Computed values

Calculations on RbNaCdTe2 (space group P2/m, No. 10) with GGA-PBEsol yield an E − E(I-4m2 ordering) of -12.54 meV atom⁻¹.